[r²SCAN] SrRh3Sb2 (No. 12), (11-3) face: work function = 3.96 eV
[RPBE] wilkmanite (Ni3Se4), (001) face, no spin: work function = 4.92 eV